Simulation summary

With rev-vdW-DF2, we obtain for the reaction SiCl2I2* → SiClI2* + Cl* on Si-terminated tetragonal WSi2(112) (remark: this method missed its lab check; an adsorbate has partly split; further bonds break past the saddle) a transition-state energy relative to the adsorbed reactant of 0.84 eV.
With LDA, we obtain for Hf0.5Zr0.5O2 in the tetragonal P42/nmc structure with Ca replacing 6.25% of the cations, charge-balanced by vacancies on 3.12% of the O sites (0% biaxial strain relative to the polar phase's (001) plane, lowest-energy orientation for this phase, one Hf15Zr15Ca2O62 SQS cell) (remark: not checked against measurements; the tetragonal cell is distorted, and is tetragonal only on average) a shortest pseudocubic lattice parameter of 5.002 Å, a second-longest pseudocubic lattice parameter of 5.037 Å and a longest pseudocubic lattice parameter of 5.201 Å.
With r2SCAN-D4//ωB97X-D3(BJ), we obtain for the insertion SnCl4(g) + SiF2(g) → Sn(SiClF2)Cl3(g) (remark: the same calculation in ωB97M-V missed its lab check on activation energies) a 298 K activation enthalpy for the singlet channel measured from the separated-reactant asymptote of -11.4 kJ mol⁻¹.
With HSE06, we obtain for the point defect Zn_Si in α-Si3N4 in P31c, No. 159 (Wyckoff 6c, CN = 4 (N), d_avg = 1.73 Å) a ZPL energy for electron capture by the -1 charge state of 4.58 eV, a lattice relaxation energy for electron capture by the -1 charge state of 0.84 eV, an average phonon energy ⟨ħω⟩ for electron trapping at a defect of charge -1 of 94 meV, a lower bound on the electron–phonon coupling strength (Huang–Rhys S) for electron capture at defect charge -1 of 9.0, a classical activation energy for non-radiative electron capture by a centre of charge -1 of 4.17 eV and a free-to-bound emission peak (radiative electron capture, initial q = -1) of 3.74 eV.
Calculations on atomic N adsorbed on bare TiN(100) (coverage 0.86 per nm²) with r2SCAN+rVV10 (remark: a bond of the surface opens) yield a closest bonding distance of adsorbate N to surface Ti of 2.14 Å and a shortest bond from adsorbed N to substrate N of 1.40 Å.
With transition-state theory on CCSD(T)//PBE0-D3(BJ) with Lindemann falloff, we obtain for the gas-phase reaction Al(iPr-amd)I2 → Al(CH3)I2 + CH3CH(CH3)NC(CH3)NCHCH3 (iPr-amd: N,N'-diisopropylacetamidinate) (remark: the same calculation in ωB97M-V missed its lab check on main-group rates; the saddle lies below the separated products; a bond opens before this saddle, over an unknown barrier) a log10 of an upper bound on the rate constant in s⁻¹ at 300 °C, in 100 Pa of N2 of -12.0.
With HSE06 ΔSCF on r2SCAN geometries, we obtain for the point defect Hf_In in monoclinic InGaZnO4 in P2/m, No. 10 (Ga and Zn ordered in rows, charge +1, on the In site with 6 O at 2.17 to 2.23 Å, atom: Hf with 7 O at 2.07 to 2.33 Å, part of the defect) (remark: such values missed their lab check, which had only other elements; the frozen core may make Hf's shifts 10 to 20% too large) a Hf 4f core-level shift with respect to Hf_Ga in the +1 charge state of 0.35 eV.
Calculations on the surface reaction TiCl4* + AlH2* → AlH2Cl* + TiCl3* on the Al-terminated γ-TiAl(110) surface with r2SCAN+rVV10//rev-vdW-DF2 (remark: the same calculation in rev-vdW-DF2 missed its lab check; the slab's lower magnetic state isn't used) yield an activation energy Ea (reference: reactants adsorbed separately) of 0.40 eV.
Calculations on Si–O bond scission by water in the aqueous phase for silicon oxynitride modeled as the Si(NH2)(OH)2-OSiH3 cluster (model with 3 extra explicit waters, reacting associatively in pure water) with LC-ωPBE-D3(BJ)/SMD//B3LYP-D4 (remark: this method missed its lab check; probably overstates the barrier, as another protonated group would leave first) yield a Gibbs free energy of activation ΔG‡ at 25 °C for the greatest climb from the reactants or any previously reached minimum of 70.3 kJ mol⁻¹ and a log10(k_Eyring/s⁻¹) per bond at 25 °C in pure water of 0.5.
With r2SCAN, we obtain for an O atom (bonded to 4 Zn; 2.92 Å from the defect) at interstitial H (charge -1; as H on metal; nearest metals Zn at 1.6 Å, Zn at 1.7 Å, Ga at 2.3 Å, Zn at 2.9 Å and Zn at 3.0 Å) in amorphous indium gallium zinc oxide with an atomic ratio of In:Ga:Zn = 1:3:6 (remark: not checked against measurements; a learned potential made the glass; usually not the lowest form at this charge; without the cell's charged background, about 0.2 eV higher per unit of positive charge; with the core hole its sign may differ) an initial-state ΔBE(O 1s) vs. the O mean in the defect-free film of -0.10 eV and an initial-state chemical shift of the O 1s XPS binding energy from the same atom's defect-free value of 0.22 eV.
Calculations on Cl on O's site in a stack of amorphous SiO2 between TaN(001) electrodes with 4.0 more O per nm² (2.5 Å from the electrode's outer plane at interface 1, at a site bonded to 1 Si + 1 Ta, 8.0×10¹³ per cm²) with LAK (remark: one site in one model; only its sign was checked against measurements) yield an electron barrier shift (positive for an increase in effective work function) of -0.42 eV.
Calculations on an intermediate in the gas-phase formation of PtH2Cl2(CO) from PtCl2(CO) and H2 via oxidative addition (on the singlet surface, new bonds made with the old ones still present) with PW6B95-D3(BJ)//ωB97X-D3(BJ) (remark: not checked against measurements) yield an enthalpy change from the free reactants at 298 K of -56.9 kJ mol⁻¹.
With HSE06, we obtain for the point defect Bi_Ge in zinc-blende GeSi (ordered cell, defect charge +1) a d_Bi–Si (4 nearest Si) of 2.62 Å and a Bi–Si stretching force constant for the 4 nearest Si neighbors of 7.4 eV/Å².
With PBEsol, we obtain for Yb-substituted polar orthorhombic Hf0.5Zr0.5O2 with Yb on 6.25% of cation sites and 1.56% of the O sites vacant to compensate it (0 GPa, Hf15Zr15Yb2O63 quasirandom supercell, single configuration, single domain, 1-axis on the long axis, 3-axis on the polarization vector as defined from cubic fluorite) (remark: not checked against measurements) a C11 of 363 GPa, a C22 of 374 GPa, a C33 of 370 GPa, a C23 of 127 GPa, a C13 of 117 GPa and a C12 of 148 GPa.
Calculations on CCHCH2CCCHCHC* dissociation into CCH2CHC* and CCHCHC* on Ir(111) with optB88-vdW//rev-vdW-DF2 (remark: not checked against measurements) yield a ΔEr (each adsorbed species calculated separately) of 0.13 eV.
With ωB97M-V//ωB97X-D3(BJ), we obtain for dissociative electron attachment to gas-phase Al(O2CH)3 forming O2CH⁻ and Al(O2CH)2 (remark: not checked against measurements) a thermochemical onset at 0 K of 2.68 eV.
Calculations on wurtzite Al0.75Sc0.25N with 2.08% La on the cation sublattice (σ = 0, monodomain, single SQS configuration, Al35Sc12LaN48) with HSE06 (remark: not checked against measurements) yield an e33 of 2.23 C m⁻², an e31 of -0.69 C m⁻², an e15 of -0.33 C m⁻² and an e31,eff of a substrate-clamped thin film of -1.83 C m⁻².
Calculations on the point defect Al_Ga in cubic GaAs with HSE06 yield an only thermodynamically stable charge state of 0.00 e.
With transition-state theory on rev-vdW-DF2//r2SCAN+rVV10, we obtain for the reaction [C5H7O2]* + HfCp2Cl2 → Cl* + [C5H7O2]Hf(C5H5)2Cl* (HfCp2Cl2 = dichlorobis(cyclopentadienyl)hafnium) at a full inhibitor layer of acetylacetone (enol) (bound by Hacac → C5H7O2* + ½ H2; 2.5 per nm²) on bare (0001) face of ruthenium (surface cell area 1.57 nm², p = 10 Pa) (remark: not checked against measurements; an unconfirmed saddle; with estimated vibrations) an Ea(from adsorbed state, 250 °C) in the Arrhenius rate law of 0.92 eV, a log10(k/s⁻¹) from the adsorbed state at 250 °C of 2.7, a base-10 logarithm of the reverse rate coefficient in s⁻¹ at 250 °C of -0.1 and a lg(rf / s⁻¹) per site, reverse reaction excluded, T = 250 °C of -3.9.
Calculations on dmap adsorbed on Al-terminated θ-CuAl2(001) precovered with 10.9 O per nm² (1.46 nm² cell, dmap: 1-dimethylamino-2-propoxide) with rev-vdW-DF2 (remark: the surface itself rearranges; the layer rearranges into a lower form than its reference; the layer has a lower arrangement that the search missed; may include a further rebuilding of the surface) yield a shortest interfacial O–Al bond, adsorbate O to surface Al of 1.88 Å, a shortest interfacial N–Al bond, adsorbate N to surface Al of 2.08 Å, a C-C bond length of the adsorbed species of 1.52 Å, a length of the C–O bond in the adsorbed state of 1.47 Å and a length of the C–N bond in the adsorbed state of 1.49 Å.
Calculations on Ga_Si-Ga_Si in diamond cubic Si in Fd-3m, No. 227 (ground-state configuration in each charge state) with DD-r2SCAN (remark: the pair may not be bound) yield a lowest principal value of the defect elastic dipole, q = -2, Fermi energy at the valence-band maximum (expansion positive) of 3.3 eV, a median eigenvalue of Pij for q = -2 and EF = Ev (positive = lattice expansion) of 3.6 eV and a largest elastic dipole eigenvalue at charge -2, Fermi energy at the valence-band maximum (positive if the lattice expands) of 3.6 eV.
Calculations on the etch step *TaCl3 + *Cl → TaCl4(g) (the Ta is an adatom, and takes Cl from the terrace) on Ta(110) with 3.3 Cl per nm² on its terrace (1.23 nm² cell) with rev-vdW-DF2//r2SCAN+rVV10 (remark: not checked against measurements; a structure isn't fully relaxed; its electronic state is in doubt) yield an activation energy of 0.88 eV and a backward barrier from an intermediate of 0.04 eV.
With ωB97M-V//ωB97X-D3(BJ), we obtain for gaseous WH2F3 (name: trifluorodihydridotungsten) (remark: not checked against measurements) a vertical ionization energy of 9.05 eV, an adiabatic ionization energy of 8.68 eV and a VEA of 0.88 eV.
With DD-RSH-CAM, we obtain for the point defect C_i in α-As2Te3 (remark: a further charge may be stable; a lower state may be missing; this method missed its lab check) a lowest value of q among the stable charge states of 0.00 e.
With optB88-vdW//rev-vdW-DF2, we obtain for the MoHO2I* + H* → MoO2I* + H2* step on the (110) surface of Mo (remark: this method puts whole depositions too far uphill; a bond is so stretched that an adsorbate may be little more than its pieces) a ΔEr (each adsorbed species calculated separately) of 0.72 eV.
Calculations on diffusion of the Ti vacancy along the coincidence interface of C54 TiSi2(001) with Si-terminated 3C-SiC(111) (matched at 3:7 surface cells, rotated by 10.7°, SiC strained by 1.6% and 1%, with a the shortest axis and c the longest) with RPBE (remark: the same calculation in r2SCAN missed its lab check; an idealized interface; may depend on the cell's width) yield a migration barrier along [110] of 3.17 eV, a migration energy in the plane, orthogonal to [110] of 3.17 eV, a lowest-direction migration energy relative to bulk of -0.40 eV and a migration barrier in the easiest direction minus the bulk's, plus the segregation energy of -2.32 eV.
With r2SCAN with half a core hole, we obtain for an O atom (neighbours Zn at 1.94 Å (which has 4 O), Zn at 1.96 Å (3 O), Zn at 2.16 Å (5 O), In at 2.27 Å (6 O); 2.52 Å from the defect) at an O vacancy (charge +2; the missing O was bonded to 1 In and 3 Zn; nearest metals Zn at 2.1 Å, In at 2.2 Å, Zn at 2.3 Å, Zn at 2.4 Å and In at 3.4 Å) in amorphous In-Zn mixed oxide with a molar In-to-Zn ratio of 1:3 (remark: such values missed their lab check; a learned potential made the glass; includes a lasting rearrangement of the glass) a shift in the O K-edge absorption threshold with respect to the same atom without the defect of -0.02 eV and an O K-edge absorption centroid shift relative to the same atom without the defect of -0.26 eV.
With DLPNO-CCSD(T)/CBS//B3LYP-D4 plus ωB97M-V/SMD solvation, we obtain for the aqueous cleavage of the B-N bond of B(OH)2-NHSiH3 (a cluster model of SiBN) by HF2⁻ (3 further explicit waters, etchant at 1 mol/L, an alternative to the lowest path found, associative path) (remark: this method missed its lab check) a Gibbs free energy of activation ΔG‡ at 25 °C for the greatest climb from the reactants or any previously reached minimum of 93.0 kJ mol⁻¹.
With LAK on r2SCAN geometries, we obtain for 3C-SiC:As (F-43m, [As] = 1.8×10²¹ cm⁻³, 3.7% of C sites) (neutral dopants in a periodic supercell, undoped r2SCAN lattice parameters, without SOC) (remark: not checked against measurements) a free-electron-to-donor ratio n/ND of 1.
With r2SCAN, we obtain for F trapped at a vacancy of N in WN in Pm-3m (F next to 4 W and 8 N) a d_min(F-W) of 2.23 Å, a d_min(F-N) of 2.88 Å and a d(F–V_N) with the vacancy at the nearest ideal N site of 0.00 Å.
Calculations on Mo(NH2)Cl3/β-Mo2N(001) (mixed Mo/N termination) with rev-vdW-DF2 yield a d_min(Mo_ads-Mo_surf) of 2.84 Å, a shortest interfacial Cl–Mo bond, adsorbate Cl to surface Mo of 2.49 Å, a shortest interfacial N–Mo bond, adsorbate N to surface Mo of 2.15 Å, a longest Mo–Cl bond in the adsorbed species of 2.43 Å, a length of the Mo–N bond in the adsorbed state of 2.08 Å and a length of the N–H bond in the adsorbed state of 1.03 Å.
Calculations on gaseous InH2(OEt)⁺ (doublet, cation of: ethoxodihydridoindium) with ωB97X-D3(BJ) yield a Hirshfeld charge on In of 0.77 e, a Hirshfeld partial charge of each terminal H ligand at the In center of -0.05 e, a Hirshfeld charge on the ethoxy ligand of 0.33 e, a Hirshfeld spin density on In of 0.01, a Hirshfeld spin density on each terminal H of the central In atom of 0.01 and an ethoxy group spin population (Hirshfeld) of 0.98.